{"formula": "rhombohedral sodium silver antimonide Na₃Ag₃Sb₂", "sg": "R-3m", "case": "uniaxial [0001] strain of +2%, laterally clamped", "xc": "r²SCAN", "lowest Γ-point phonon frequency excluding acoustic modes (imaginary reported as negative) [cm⁻¹]": 41.94}
{"formula": "Ti4PdAg3", "sg": "P4/mmm", "xc": "HSE06", "calculated band-gap energy [eV]": 0.00}
{"formula": "CuGaC4N4", "sg": "P-43m", "case": "+0.75% uniaxial strain along [111]", "xc": "HSE06", "calculated band-gap energy [eV]": 4.68}
{"formula": "tetragonal intermetallic Ti₂VNi", "sg": "P4/mmm", "xc": "PBEsol", "K0 [GPa]": 162}
{"formula": "tetragonal Lu₂SbTe", "sg": "P4/mmm", "xc": "WC", "average volume per atom [A^3/atom]": 26.8}
{"formula": "tetragonal intermetallic V₅Al", "sg": "P4/mmm", "xc": "EV93", "mean density of states in a window of roughly ±0.2 eV centred on EF [states/eV per atom]": 1.017}
{"formula": "8H-ZnS", "xc": "HSE06", "calculated direct band gap [eV]": 3.393, "experimental value": "band gap 3.83 eV (8H)"}
{"formula": "tetragonal intermetallic Nb₃Ru₄Mo", "sg": "P4/mmm", "xc": "PET-OMat-S (machine-learned potential)", "remark": "without LO-TO splitting", "ω_max(Γ) [cm⁻¹]": 207}